Q: What does HSE06 on r2SCAN geometries give for an O atom (bonded to 2 In and 2 Zn at 2.04 to 2.19 Å) in reduced-density amorphous InGaZnO4 (ρ = 5.53 g cm⁻³) (defect-free, quenched sample 3) (remark: such values missed their lab check; a learned potential made the glass)?
A: The ¹⁷O QCC (C_Q) is 3.22 MHz.

Task: estimate the LAK on r2SCAN geometries result for an O atom (bonded to 4 Zn; 3.06 Å from the defect) at an O vacancy holding one H (charge +1; as H on metal; the missing O was bonded to 4 Zn; nearest metals Zn at 1.7 Å, Zn at 2.0 Å, Zn at 2.4 Å, Zn at 2.6 Å and Zn at 3.4 Å) in non-crystalline In-Zn oxide of metal composition In:Zn = 1:3 (remark: such values missed their lab check; a learned potential made the glass; includes a lasting rearrangement of the glass).
Answer: ¹⁷O QCC (C_Q) -2.00 MHz

Q: What does HSE06 on r2SCAN geometries give for an O atom (bonded to 2 In and 1 Ga; to 2 In, 1 Ga and 1 Zn without the defect; 3.66 Å from the defect) at an O vacancy (charge +2; the missing O was bonded to 1 In, 1 Ga and 2 Zn; nearest metals Zn at 2.6 Å, Zn at 2.9 Å, Ga at 3.1 Å, In at 3.1 Å and In at 3.4 Å) in amorphous In-Ga-Zn-O (In:Ga:Zn = 3:1:2) (remark: such values missed their lab check; a learned potential made the glass; includes a lasting rearrangement of the glass)?
A: The ¹⁷O QCC (C_Q) is 3.44 MHz.

Q: What does LAK on r2SCAN geometries give for an O atom (bonded to 2 Ga and 1 Zn; 3.08 Å from the defect) at interstitial H (charge +1; as a hydroxyl; nearest metals Ga at 2.3 Å, Zn at 2.7 Å, In at 2.7 Å, Ga at 2.9 Å and In at 2.9 Å) in amorphous In-Ga-Zn-O (In:Ga:Zn = 1:3:2) (remark: such values missed their lab check; a learned potential made the glass)?
A: The ¹⁷O QCC (C_Q) is 4.92 MHz.

Task: estimate the HSE06 on r2SCAN geometries result for an O atom (bonded to 2 In, 1 Ga and 1 Zn; 3.04 Å from the defect) at interstitial H (charge -1; as a hydroxyl; nearest metals Zn at 2.4 Å, In at 2.5 Å, Zn at 2.7 Å, Zn at 2.7 Å and In at 2.9 Å) in amorphous In-Ga-Zn-O (In:Ga:Zn = 2:1:2) (remark: such values missed their lab check; a learned potential made the glass; metals trap two of the electrons, and in HSE06 such forms are almost never as stable as charge +1; includes a lasting rearrangement of the glass).
Answer: ¹⁷O QCC (C_Q) -1.86 MHz

Task: estimate the DFT-r2SCAN result for an O atom (bonded to 1 In and 2 Ga; 3.40 Å from the defect) at an O vacancy (charge +2; the missing O was bonded to 2 In and 1 Ga; nearest metals In at 2.2 Å, In at 2.4 Å, Ga at 2.8 Å, Ga at 3.1 Å and Ga at 3.4 Å) in amorphous In-Ga oxide (In:Ga = 1:1) (remark: such values missed their lab check; a learned potential made the glass; includes a lasting rearrangement of the glass).
Answer: ¹⁷O QCC (C_Q) 3.86 MHz and asymmetry parameter η of the electric field gradient tensor 0.43